Relaxed structures from a DFT study of In on As's site near the interface of HfO2 on In-terminated InAs(001)

They can include metastable forms and reference structures, such as a clean host or a free molecule. Learned potentials proposed many of the starting structures, and made any amorphous part.

A periodic cell (As39H2Hf42In49O95, charge +3, net moment 1 μB), relaxed in HSE06:
227
Lattice="12.2171 0 0 0 12.2171 0 -0.5656 0.4822 28.2393" pbc="T T T"
O 0.829 0.774 0.022
In 11.955 2.761 0.154
In 8.537 6.87 0.375
In 9.31 11.866 0.417
In 2.863 0.202 0.647
In 2.768 6.569 0.757
As 7.106 4.917 1.503
As 10.58 8.02 1.553
As 1.207 4.595 1.693
As 10.371 1.604 1.831
As 7.379 10.78 1.791
As 4.581 1.704 1.934
As 4.526 8.08 1.877
As 1.325 10.765 1.994
In 8.568 3.23 2.824
In -0.051 6.501 2.929
In 2.915 3.255 3.253
In 5.833 6.316 3.333
In 9.031 9.316 3.264
In 5.972 0.094 3.4
In 12 0.136 3.373
In 2.896 9.345 3.481
As 1.353 1.722 4.813
As 7.46 7.817 4.804
As 7.511 1.76 4.887
As 4.337 4.784 4.855
As 1.295 7.715 4.859
As 10.453 10.848 4.873
As 4.432 10.874 4.983
In 9.695 3.911 5.423
In 5.844 3.221 6.345
In 12.03 9.335 6.338
In 8.968 0.114 6.438
In 2.854 0.196 6.423
In 2.828 6.243 6.423
In 5.947 9.322 6.456
In 0.046 3.03 6.666
In 8.71 6.63 6.716
As 4.362 1.73 7.934
As 7.432 4.7 7.904
As 4.399 7.76 7.908
As 1.388 10.782 7.887
As 10.536 1.576 7.993
As 1.338 4.8 8.047
As 10.586 7.832 7.978
As 7.478 10.817 7.997
In 9.041 3.216 9.436
In 5.868 12.366 9.428
In 2.88 3.229 9.537
In 5.869 6.293 9.525
In 2.907 9.281 9.483
In -0.133 12.205 9.491
In 12.013 6.301 9.616
In 9.012 9.292 9.573
As 7.45 1.701 10.826
As 1.292 1.654 10.927
As 10.416 4.787 11.023
As 4.43 10.802 10.981
As 4.331 4.819 11.055
As 1.357 7.846 11.081
As 7.429 7.765 11.051
As 10.655 10.682 11.068
In 8.922 12.25 12.233
In 11.945 3.17 12.425
In 6.011 3.287 12.362
In 2.842 12.341 12.41
In 5.971 9.354 12.632
In 2.801 6.339 12.69
In 8.911 6.27 12.663
In 0.007 9.333 12.843
As 4.511 1.658 13.685
As 10.222 1.679 13.739
As 1.267 4.576 14.021
As 7.747 10.761 13.971
As 7.345 4.684 14.155
As 10.595 7.631 14.189
As 4.309 7.958 14.184
As 1.518 11.064 14.26
In 6.024 12.337 15.124
In 3.12 3.166 15.248
In 11.805 0.423 15.325
In 8.537 2.722 15.512
In 11.55 5.521 15.517
In 5.597 6.099 15.5
In 9.487 9.351 15.825
In 3.243 9.726 15.961
O 11.093 10.783 16.037
O 10.102 4.125 16.11
O 3.925 4.915 16.061
O 5.145 10.816 16.219
O 6.696 1.696 16.424
O 2.727 1.722 16.605
O -0.141 1.977 16.785
H 8.148 9.332 16.898
O 9.428 1.708 17.183
O 1.579 9.267 17.308
O 5.633 6.339 17.637
O 8.446 6.553 17.642
O 10.874 8.374 17.551
O 11.796 5.38 17.679
Hf -0.239 10.136 17.745
Hf 10.719 3.226 17.821
O 4.136 9.058 17.811
Hf 1.464 1.699 18.023
Hf 3.88 5.308 18.075
Hf 5.688 10.369 18.174
Hf 5.849 1.828 18.262
O 4.706 3.378 18.307
O 0.798 11.945 18.291
Hf 10.245 6.719 18.491
O 7.542 11.4 18.52
O 4.925 12.297 18.486
O 2.292 3.931 18.554
O 10.121 10.902 18.603
O 2.301 6.548 18.689
Hf 9.082 0.503 18.795
Hf 7.094 6.82 18.984
O 6.919 8.89 18.986
O 9.75 4.598 19.131
Hf 2.587 8.684 19.086
O 0.119 3.096 19.19
O 7.563 2.04 19.251
Hf 0.784 5.174 19.429
O 10.035 2.132 19.635
O 2.604 1.301 19.677
O 0.474 9.622 19.674
Hf 8.643 9.97 19.712
O 2.906 10.602 19.754
O 9.026 7.782 19.855
O 11.759 6.872 19.958
O 4.363 5.138 20.054
O 7.243 5.089 20.078
Hf 3.489 3.236 20.217
O 4.327 7.926 20.196
O 5.344 10.464 20.233
Hf 8.473 3.512 20.306
O 5.059 1.906 20.409
Hf 1.231 11.51 20.399
Hf 4.245 12.137 20.442
O 11.735 12.529 20.571
O 8.999 11.853 20.738
O 2.145 4.919 20.991
Hf 11.542 2.384 21.089
O 1.832 7.858 21.109
O 10.22 9.542 21.232
Hf -0.062 8.42 21.253
O -0.289 4.547 21.38
Hf 3.458 6.523 21.428
O 6.871 7.318 21.458
Hf 5.605 8.917 21.493
O 7.669 9.77 21.688
O 1.221 2.535 21.835
O 2.655 12.178 21.822
O 5.804 12.361 21.892
O 9.726 3.247 21.976
O 6.974 3.302 22.016
O 8.868 5.867 22.049
Hf 8.869 7.964 21.995
Hf 10.572 11.518 22.068
O 0.402 10.463 22.163
O 3.735 2.908 22.263
Hf 6.888 5.324 22.297
O 4.99 5.633 22.54
Hf 5.519 1.979 22.571
O 10.85 7.459 22.641
O 11.178 1.174 22.693
Hf 10.561 5.114 22.787
O 4.213 8.082 22.79
Hf 1.41 4.475 22.869
Hf 7.155 11.41 23.119
Hf 2.332 1.464 23.198
O 5.583 10.123 23.222
O 2.728 5.886 23.333
O 9.035 12.258 23.42
O 0.079 5.652 23.813
Hf 9.84 1.967 23.945
O 8.601 8.074 23.963
O 10.85 10.629 24.041
O 4.085 1.082 24.111
O 6.692 1.068 24.075
O 11.089 3.537 24.114
O 1.014 0.452 24.338
O 1.901 3.172 24.309
O 6.868 5.358 24.332
Hf 0.74 10.619 24.339
Hf 4.511 6.178 24.447
Hf 4.265 9.291 24.549
O 9.83 5.757 24.672
O 0.387 8.618 24.694
O 2.75 10.622 24.721
Hf 10.587 7.862 24.78
O 8.393 3.03 24.887
O 7.746 10.546 24.937
O 5.75 7.849 25.063
O 3.189 7.69 25.285
O 10.616 0.965 25.511
O 4.136 4.612 25.531
Hf 9.596 11.214 25.609
Hf 11.576 4.851 25.688
Hf 7.485 8.602 25.693
Hf 8.239 4.905 25.829
Hf 7.027 1.832 25.908
O 9.685 9.154 26.023
O 5.052 10.508 26.043
Hf 3.935 12.312 25.989
Hf 1.335 7.414 26.087
O 1.356 5.386 26.169
O 11.522 6.859 26.23
Hf 0.317 1.018 26.259
Hf 2.479 3.702 26.261
O 0.251 11.139 26.309
O 2.405 1.429 26.528
O 0.268 3.155 26.537
O 8.087 6.774 26.602
O 8.191 0.479 26.653
O 5.249 1.437 26.711
O 6.924 3.654 26.934
O 10.046 4.351 26.967
H 2.9 6.674 27.439
O 6.907 8.927 27.65
O 10.102 11.181 27.644
O 1.006 8.469 27.762
O 3.564 11.554 27.877
O 3.225 3.95 28.035
In -0.354 10.092 28.124
In 5.208 3.559 28.17
In 5.186 10.14 28.182

A periodic cell (As39H2Hf42In49O95, charge +3, net moment 1 μB), relaxed in HSE06:
227
Lattice="12.2171 0 0 0 12.2171 0 -0.5656 0.4822 28.2393" pbc="T T T"
O 0.832 0.78 0.032
In 11.983 2.786 0.181
In 8.792 7.034 0.323
In 9.326 11.798 0.41
In 2.873 0.202 0.638
In 2.799 6.541 0.73
As 10.742 8.127 1.63
As 1.237 4.621 1.661
As 10.409 1.517 1.8
As 7.365 10.773 1.788
As 7.667 5.053 1.91
As 4.574 8.025 1.851
As 4.601 1.656 1.999
As 1.38 10.755 2.003
In 8.365 2.713 2.849
In 12.064 6.325 3.101
In 2.928 3.307 3.222
In 9.024 9.339 3.281
In 12.022 0.082 3.396
In 5.906 6.371 3.412
In 2.913 9.268 3.467
In 5.947 12.217 3.482
In 9.473 5.546 3.959
As 1.386 1.72 4.77
As 4.362 4.798 4.848
As 1.298 7.697 4.841
As 7.481 7.888 4.911
As 10.473 10.828 4.904
As 7.38 1.64 4.985
As 4.392 10.8 5.01
In 8.997 0.116 6.444
In 2.838 0.173 6.418
In 5.816 3.249 6.405
In 2.841 6.268 6.412
In 12.029 9.27 6.368
In 8.797 6.329 6.642
In 5.944 9.358 6.557
In 0.134 2.946 6.687
As 4.32 1.721 7.946
As 4.373 7.774 7.946
As 10.513 7.781 7.947
As 1.34 10.796 7.893
As 10.494 1.663 7.955
As 7.314 4.712 8.007
As 1.324 4.819 8.018
As 7.495 10.859 8.038
In 5.848 0.171 9.45
In 8.982 3.254 9.442
In 2.844 3.241 9.543
In 2.867 9.306 9.489
In 12.022 12.264 9.456
In 5.83 6.29 9.56
In 11.976 6.321 9.59
In 8.998 9.256 9.557
As 1.261 1.657 10.928
As 7.439 1.703 10.851
As 10.401 4.795 11.021
As 10.634 10.688 11.033
As 4.413 10.806 10.99
As 4.283 4.822 11.082
As 1.33 7.844 11.076
As 7.404 7.77 11.067
In 8.922 12.243 12.229
In 11.919 3.176 12.424
In 5.985 3.297 12.366
In 2.815 12.344 12.404
In 5.949 9.346 12.636
In 2.761 6.341 12.698
In 8.898 6.278 12.661
In -0.019 9.345 12.819
As 4.483 1.663 13.683
As 10.204 1.679 13.745
As 1.232 4.583 14.031
As 7.713 10.782 13.971
As 7.329 4.688 14.157
As 10.57 7.649 14.191
As 4.283 7.955 14.189
As 1.498 11.062 14.256
In 5.99 12.351 15.131
In 3.088 3.168 15.243
In 11.795 0.423 15.322
In 8.518 2.723 15.513
In 11.517 5.532 15.519
In 5.576 6.094 15.498
In 9.426 9.413 15.759
In 3.224 9.726 15.957
O 11.063 10.792 16.041
O 10.079 4.127 16.119
O 3.905 4.908 16.065
O 5.128 10.817 16.222
O 6.677 1.699 16.433
O 2.706 1.72 16.602
O -0.163 1.975 16.792
H 8.174 9.323 16.933
O 9.404 1.709 17.196
O 1.565 9.265 17.308
O 5.617 6.328 17.64
O 10.873 8.368 17.575
O 11.777 5.377 17.684
O 8.431 6.539 17.651
Hf -0.268 10.12 17.738
Hf 10.7 3.224 17.825
O 4.123 9.057 17.81
Hf 1.445 1.694 18.021
Hf 3.865 5.297 18.075
Hf 5.677 10.364 18.171
Hf 5.836 1.827 18.269
O 4.686 3.369 18.315
O 0.786 11.942 18.293
Hf 10.232 6.719 18.492
O 7.531 11.392 18.526
O 4.916 12.294 18.489
O 2.274 3.924 18.557
O 10.113 10.909 18.617
O 2.286 6.541 18.689
Hf 9.067 0.502 18.804
Hf 7.077 6.807 18.986
O 6.902 8.88 18.992
O 9.736 4.59 19.145
Hf 2.573 8.68 19.078
O 0.101 3.094 19.197
O 7.546 2.036 19.267
Hf 0.768 5.172 19.426
O 10.02 2.125 19.648
O 2.585 1.288 19.678
O 0.462 9.622 19.673
Hf 8.634 9.961 19.705
O 2.898 10.593 19.759
O 9.013 7.778 19.857
O 11.746 6.863 19.967
O 4.344 5.127 20.06
O 7.224 5.081 20.09
Hf 3.466 3.229 20.223
O 4.321 7.912 20.186
O 5.335 10.46 20.232
Hf 8.46 3.51 20.317
O 5.039 1.902 20.419
Hf 1.223 11.512 20.384
Hf 4.233 12.13 20.443
O 11.719 12.523 20.575
O 8.977 11.843 20.756
O 2.125 4.917 20.993
Hf 11.531 2.38 21.091
O 1.825 7.856 21.103
Hf -0.068 8.417 21.25
O 10.214 9.536 21.236
O -0.306 4.538 21.396
Hf 3.445 6.518 21.42
O 6.864 7.307 21.468
Hf 5.597 8.905 21.478
O 7.663 9.756 21.679
O 1.217 2.533 21.829
O 2.646 12.176 21.825
O 5.797 12.358 21.888
O 9.714 3.234 21.993
O 6.962 3.299 22.033
O 8.861 5.854 22.048
Hf 8.863 7.952 21.988
Hf 10.571 11.511 22.065
O 0.399 10.461 22.164
O 3.723 2.911 22.272
Hf 6.882 5.319 22.318
O 4.983 5.64 22.547
Hf 5.505 1.975 22.571
O 10.841 7.449 22.643
O 11.183 1.168 22.701
Hf 10.548 5.106 22.8
O 4.197 8.088 22.775
Hf 1.392 4.472 22.87
Hf 7.164 11.397 23.078
Hf 2.325 1.464 23.194
O 5.585 10.116 23.21
O 2.707 5.888 23.324
O 9.038 12.249 23.428
O 0.065 5.65 23.827
Hf 9.843 1.96 23.944
O 8.591 8.052 23.958
O 10.858 10.626 24.046
O 4.081 1.078 24.116
O 6.697 1.062 24.064
O 11.082 3.531 24.127
O 1.016 0.451 24.344
O 1.881 3.166 24.311
Hf 0.74 10.619 24.336
O 6.878 5.333 24.355
Hf 4.476 6.171 24.443
Hf 4.265 9.281 24.531
O 9.811 5.743 24.692
O 0.38 8.621 24.695
O 2.769 10.647 24.737
Hf 10.581 7.85 24.776
O 8.405 3.016 24.931
O 7.739 10.532 24.904
O 5.731 7.836 25.057
O 3.167 7.697 25.256
O 10.615 0.952 25.511
O 4.107 4.585 25.485
Hf 9.586 11.199 25.593
Hf 11.561 4.847 25.702
Hf 7.47 8.601 25.663
Hf 7.052 1.797 25.889
Hf 8.225 4.895 25.871
O 9.66 9.135 26.012
O 5.059 10.488 26.038
Hf 3.893 12.255 25.961
Hf 1.328 7.413 26.089
O 1.342 5.383 26.186
O 11.512 6.861 26.236
Hf 0.309 1.016 26.267
Hf 2.462 3.705 26.254
O 0.29 11.14 26.314
O 2.407 1.416 26.538
O 0.261 3.151 26.539
O 8.078 6.77 26.625
O 8.185 12.651 26.645
O 5.25 1.415 26.704
O 6.906 3.607 26.992
O 10.042 4.357 26.995
H 2.923 6.695 27.39
O 6.967 8.957 27.633
O 10.129 11.164 27.611
O 1.029 8.468 27.757
O 3.579 11.548 27.87
O 3.289 3.909 28.005
In 5.162 3.168 28.077
In -0.307 10.109 28.131
In 5.202 10.12 28.177

A periodic cell (As39H2Hf42In49O95, charge +2), relaxed in HSE06:
227
Lattice="12.2171 0 0 0 12.2171 0 -0.5656 0.4822 28.2393" pbc="T T T"
O 0.83 0.732 0.012
In 5.795 3.223 0.052
In 11.917 2.716 0.167
In 8.539 6.873 0.38
In 9.298 11.84 0.421
In 2.86 0.183 0.651
In 2.734 6.573 0.789
As 7.168 4.93 1.564
As 10.577 8.032 1.568
As 1.177 4.572 1.724
As 10.319 1.576 1.829
As 7.349 10.778 1.795
As 4.566 1.694 1.916
As 4.51 8.074 1.891
As 1.325 10.768 2.025
In -0.044 6.531 2.947
In 8.674 3.329 2.984
In 2.912 3.225 3.277
In 9.014 9.329 3.279
In 5.974 0.127 3.424
In 11.985 0.163 3.371
In 5.834 6.322 3.35
In 2.903 9.352 3.509
As 1.337 1.737 4.848
As 7.483 1.755 4.839
In 10.466 4.397 4.785
As 7.502 7.78 4.828
As 4.341 4.778 4.864
As 1.302 7.721 4.88
As 10.447 10.866 4.88
As 4.445 10.871 4.99
In 5.885 3.215 6.335
In 12.021 9.347 6.344
In 2.859 0.198 6.431
In 8.974 0.21 6.4
In 2.858 6.258 6.44
In 5.991 9.329 6.463
In 0.044 3.235 6.637
In 8.774 6.521 6.712
As 4.378 1.737 7.934
As 10.567 1.673 7.924
As 7.401 4.706 7.94
As 4.42 7.791 7.919
As 1.379 10.799 7.895
As 10.585 7.834 7.982
As 7.522 10.856 7.976
As 1.429 4.829 8.12
In 9.044 3.227 9.409
In -0.155 12.283 9.435
In 5.889 12.371 9.415
In 5.886 6.293 9.515
In 2.911 9.302 9.481
In 2.93 3.228 9.572
In -0.181 6.323 9.614
In 9.02 9.312 9.562
As 7.469 1.707 10.826
As 1.3 1.664 10.929
As 10.424 4.797 11.009
As 7.438 7.781 11.048
As 10.679 10.714 11.036
As 4.446 10.814 10.982
As 4.364 4.834 11.083
As 1.374 7.862 11.092
In 8.946 12.258 12.221
In 11.951 3.187 12.415
In 6.039 3.293 12.368
In 2.847 12.347 12.403
In 8.928 6.282 12.648
In 5.98 9.353 12.627
In 2.814 6.344 12.692
In 0.011 9.354 12.825
As 4.518 1.666 13.681
As 10.232 1.69 13.738
As 1.268 4.588 14.025
As 7.749 10.784 13.964
As 7.363 4.696 14.162
As 10.6 7.648 14.185
As 4.32 7.962 14.191
As 1.525 11.071 14.26
In 6.018 12.344 15.128
In 3.116 3.165 15.242
In 11.813 0.426 15.319
In 8.541 2.725 15.509
In 11.548 5.531 15.517
In 5.602 6.096 15.504
In 9.456 9.392 15.775
In 3.239 9.726 15.957
O 11.085 10.791 16.034
O 10.107 4.129 16.112
O 3.927 4.91 16.061
O 5.146 10.815 16.22
O 6.691 1.696 16.432
O 2.716 1.721 16.601
O -0.148 1.974 16.79
H 8.168 9.313 16.91
O 9.42 1.71 17.186
O 1.573 9.263 17.306
O 5.625 6.336 17.642
O 8.438 6.542 17.646
O 10.878 8.366 17.559
O 11.791 5.378 17.682
Hf -0.255 10.123 17.738
Hf 10.715 3.225 17.823
O 4.128 9.058 17.81
Hf 1.457 1.695 18.024
Hf 3.871 5.301 18.073
Hf 5.682 10.366 18.174
Hf 5.842 1.823 18.267
O 4.699 3.372 18.309
O 0.791 11.941 18.296
Hf 10.239 6.717 18.49
O 7.536 11.395 18.518
O 4.917 12.293 18.488
O 2.284 3.927 18.552
O 10.115 10.898 18.602
O 2.293 6.543 18.689
Hf 9.077 0.498 18.794
Hf 7.087 6.813 18.988
O 6.912 8.886 18.984
O 9.744 4.591 19.134
Hf 2.578 8.68 19.082
O 0.112 3.092 19.195
O 7.557 2.032 19.256
Hf 0.774 5.167 19.433
O 10.029 2.125 19.638
O 2.604 1.304 19.674
O 0.465 9.613 19.671
Hf 8.636 9.964 19.712
O 2.897 10.596 19.753
O 9.017 7.777 19.854
O 11.748 6.861 19.963
O 4.353 5.133 20.051
O 7.234 5.08 20.076
Hf 3.482 3.229 20.219
O 4.317 7.922 20.193
O 5.335 10.458 20.233
Hf 8.466 3.506 20.308
O 5.053 1.899 20.413
Hf 1.217 11.497 20.397
Hf 4.233 12.132 20.444
O 11.727 12.523 20.578
O 8.995 11.846 20.733
O 2.135 4.909 20.991
Hf 11.531 2.376 21.096
O 1.822 7.851 21.107
O 10.211 9.534 21.231
Hf -0.073 8.412 21.254
O -0.301 4.538 21.388
Hf 3.448 6.516 21.423
O 6.862 7.309 21.454
Hf 5.597 8.91 21.492
O 7.66 9.764 21.686
O 1.211 2.527 21.835
O 2.639 12.173 21.816
O 5.789 12.35 21.896
O 9.714 3.238 21.979
O 6.964 3.294 22.016
O 8.86 5.858 22.047
Hf 8.86 7.956 21.996
Hf 10.561 11.51 22.073
O 0.389 10.449 22.163
O 3.724 2.903 22.264
Hf 6.88 5.313 22.301
O 4.98 5.62 22.532
Hf 5.508 1.967 22.578
O 10.84 7.451 22.644
O 11.161 1.167 22.698
Hf 10.546 5.099 22.796
O 4.204 8.065 22.784
Hf 1.399 4.466 22.873
Hf 7.138 11.403 23.133
Hf 2.321 1.456 23.2
O 5.572 10.106 23.225
O 2.715 5.879 23.325
O 9.022 12.243 23.414
O 0.064 5.635 23.821
Hf 9.817 1.95 23.957
O 8.585 8.058 23.96
O 10.837 10.619 24.044
O 4.075 1.063 24.099
O 6.69 1.063 24.073
O 11.069 3.52 24.123
O 1.013 0.431 24.335
O 1.878 3.16 24.313
O 6.855 5.342 24.331
Hf 0.724 10.599 24.345
Hf 4.499 6.156 24.44
Hf 4.25 9.26 24.549
O 9.815 5.744 24.677
O 0.37 8.6 24.705
O 2.736 10.589 24.704
Hf 10.571 7.839 24.787
O 8.375 3.017 24.895
O 7.731 10.534 24.942
O 5.738 7.821 25.058
O 3.174 7.661 25.291
O 10.611 0.948 25.511
O 4.123 4.58 25.498
Hf 9.584 11.197 25.62
Hf 11.563 4.831 25.699
Hf 7.468 8.585 25.696
Hf 8.22 4.881 25.843
Hf 6.999 1.81 25.931
O 9.662 9.132 26.018
O 5.029 10.46 26.046
Hf 3.906 12.267 25.98
Hf 1.32 7.395 26.103
O 1.346 5.366 26.17
O 11.509 6.838 26.24
Hf 0.317 1.013 26.254
Hf 2.483 3.685 26.272
O 0.251 11.13 26.309
O 2.404 1.435 26.517
O 8.196 0.465 26.648
O 0.251 3.142 26.56
O 8.071 6.757 26.605
O 5.255 1.307 26.687
O 6.881 3.637 26.939
O 10.023 4.333 26.965
H 2.855 6.655 27.467
O 6.899 8.916 27.647
O 10.094 11.15 27.644
O 0.989 8.463 27.77
O 3.514 11.511 27.861
O 3.242 4.002 28.025
In -0.339 10.11 28.146
In 5.173 10.131 28.191

A periodic cell (As39H2Hf42In49O95, charge +2), relaxed in HSE06:
227
Lattice="12.2171 0 0 0 12.2171 0 -0.5656 0.4822 28.2393" pbc="T T T"
O 0.845 0.788 0.038
In 5.853 3.225 0.103
In 12.019 2.812 0.192
In 8.625 6.935 0.363
In 9.304 11.861 0.423
In 2.872 0.191 0.658
In 2.775 6.552 0.744
As 10.642 8.117 1.493
As 7.29 4.952 1.639
As 1.216 4.646 1.685
As 10.422 1.592 1.832
As 7.359 10.797 1.8
As 4.568 1.707 1.947
As 4.547 8.046 1.869
As 1.346 10.756 2.011
In 8.488 2.986 2.873
In 11.855 6.372 2.971
In 9.042 9.318 3.24
In 2.864 3.254 3.258
In 5.957 0.106 3.443
In 12.032 0.12 3.413
In 5.843 6.317 3.378
In 2.899 9.296 3.486
As 1.264 7.658 4.781
As 7.505 7.79 4.824
As 1.333 1.731 4.867
As 7.469 1.734 4.932
As 4.314 4.779 4.859
As 10.46 10.826 4.88
In 10.774 4.876 5.004
As 4.433 10.843 4.984
In 12.057 9.274 6.305
In 8.987 0.118 6.431
In 2.842 0.171 6.425
In 5.826 3.242 6.365
In 2.777 6.246 6.416
In 5.954 9.292 6.466
In 12.059 3.017 6.669
In 8.671 6.491 6.744
As 4.359 1.702 7.935
As 4.378 7.74 7.909
As 10.575 7.771 7.939
As 1.366 10.757 7.886
As 1.326 4.732 8.028
As 7.344 4.679 7.997
As 7.487 10.803 7.985
As 10.489 1.521 8.063
In 9.004 3.2 9.449
In 5.872 12.343 9.423
In 2.87 3.203 9.533
In 5.826 6.266 9.546
In 9.003 9.25 9.548
In 2.896 9.269 9.475
In -0.157 12.18 9.493
In -0.184 6.265 9.583
As 1.282 1.627 10.93
As 7.436 1.671 10.853
As 10.413 4.776 11.012
As 7.411 7.749 11.049
As 4.426 10.785 10.981
As 4.3 4.792 11.08
As 1.349 7.824 11.077
As 10.647 10.633 11.064
In 8.929 12.217 12.23
In 11.936 3.156 12.413
In 5.998 3.27 12.369
In 2.838 12.326 12.407
In 8.909 6.258 12.649
In 5.967 9.338 12.629
In 2.785 6.324 12.693
In -0.001 9.306 12.837
As 4.495 1.646 13.695
As 10.22 1.66 13.736
As 1.247 4.566 14.025
As 7.735 10.752 13.979
As 7.343 4.672 14.152
As 10.579 7.623 14.195
As 4.3 7.946 14.185
As 1.512 11.045 14.258
In 6.018 12.336 15.128
In 3.102 3.161 15.248
In 11.811 0.417 15.324
In 8.537 2.711 15.509
In 11.536 5.517 15.519
In 5.596 6.088 15.494
In 9.466 9.368 15.805
In 3.24 9.721 15.958
O 11.084 10.783 16.041
O 10.093 4.119 16.114
O 3.918 4.909 16.056
O 5.143 10.814 16.224
O 6.695 1.691 16.429
O 2.716 1.717 16.609
O -0.148 1.975 16.789
H 8.169 9.326 16.93
O 9.424 1.705 17.189
O 1.574 9.267 17.312
O 5.63 6.336 17.633
O 8.442 6.552 17.648
O 10.878 8.371 17.561
O 11.789 5.379 17.682
Hf -0.249 10.13 17.747
Hf 10.714 3.224 17.826
O 4.131 9.061 17.811
Hf 1.455 1.696 18.028
Hf 3.873 5.308 18.067
Hf 5.682 10.372 18.179
Hf 5.846 1.829 18.265
O 4.702 3.377 18.301
O 0.793 11.945 18.298
O 2.287 3.934 18.549
Hf 10.242 6.722 18.497
O 7.538 11.4 18.524
O 4.92 12.3 18.488
O 10.12 10.906 18.61
O 2.297 6.55 18.688
Hf 9.079 0.504 18.801
Hf 7.087 6.819 18.987
O 6.909 8.891 18.998
O 9.748 4.597 19.135
Hf 2.583 8.688 19.086
O 0.115 3.097 19.195
O 7.56 2.042 19.255
Hf 0.779 5.173 19.431
O 10.032 2.132 19.641
O 2.604 1.31 19.678
O 0.469 9.623 19.678
Hf 8.64 9.97 19.717
O 2.901 10.606 19.755
O 9.023 7.788 19.856
O 4.362 5.14 20.042
O 11.756 6.872 19.965
O 7.243 5.092 20.079
Hf 3.489 3.238 20.214
O 4.33 7.929 20.186
O 5.338 10.472 20.236
Hf 8.469 3.514 20.311
O 5.059 1.91 20.409
Hf 1.224 11.507 20.406
Hf 4.238 12.144 20.447
O 11.735 12.534 20.58
O 8.998 11.855 20.743
O 2.144 4.915 20.984
Hf 11.537 2.388 21.098
O 1.834 7.862 21.104
O 10.22 9.544 21.235
Hf -0.061 8.422 21.26
O -0.29 4.55 21.385
Hf 3.46 6.524 21.413
O 6.875 7.319 21.462
Hf 5.611 8.919 21.486
O 7.67 9.775 21.687
O 1.214 2.537 21.843
O 2.647 12.184 21.823
O 5.797 12.367 21.896
O 6.973 3.306 22.018
O 9.723 3.254 21.981
O 8.875 5.872 22.047
Hf 8.871 7.968 22
Hf 10.569 11.522 22.077
O 0.398 10.464 22.166
O 3.73 2.913 22.258
Hf 6.897 5.326 22.31
O 4.995 5.63 22.523
Hf 5.514 1.984 22.579
O 10.853 7.464 22.649
O 11.167 1.18 22.699
Hf 10.562 5.117 22.797
O 4.222 8.078 22.774
Hf 1.415 4.477 22.87
Hf 7.149 11.422 23.129
Hf 2.329 1.47 23.207
O 5.584 10.123 23.216
O 2.726 5.897 23.31
O 9.032 12.26 23.424
O 0.084 5.649 23.818
Hf 9.828 1.972 23.96
O 8.6 8.081 23.965
O 10.849 10.642 24.049
O 4.085 1.082 24.105
O 6.701 1.085 24.072
O 11.081 3.539 24.122
O 1.905 3.181 24.315
O 6.879 5.362 24.335
O 1.018 0.46 24.35
Hf 4.507 6.182 24.425
Hf 0.735 10.625 24.355
Hf 4.261 9.287 24.539
O 9.832 5.763 24.679
O 0.38 8.626 24.701
O 2.749 10.62 24.702
Hf 10.587 7.866 24.792
O 8.388 3.04 24.901
O 7.735 10.557 24.942
O 5.747 7.846 25.053
O 3.18 7.69 25.253
O 10.623 0.971 25.511
O 4.133 4.597 25.462
Hf 9.59 11.227 25.616
Hf 11.585 4.85 25.696
Hf 7.472 8.609 25.689
Hf 8.248 4.904 25.85
Hf 7.004 1.838 25.93
O 9.677 9.163 26.025
O 5.037 10.476 26.044
Hf 3.917 12.286 25.987
Hf 1.343 7.413 26.094
O 1.369 5.382 26.175
O 11.529 6.859 26.235
Hf 0.321 1.035 26.276
Hf 2.517 3.707 26.273
O 0.27 11.149 26.321
O 2.415 1.449 26.536
O 0.278 3.16 26.543
O 8.082 6.781 26.606
O 8.196 0.498 26.655
O 5.265 1.331 26.691
O 6.908 3.658 26.963
O 10.052 4.365 26.974
H 2.917 6.734 27.401
O 6.911 8.936 27.643
O 10.116 11.221 27.63
O 1.018 8.476 27.756
O 3.536 11.526 27.87
O 3.33 4.04 28.006
In -0.345 10.1 28.133
In 5.18 10.134 28.189
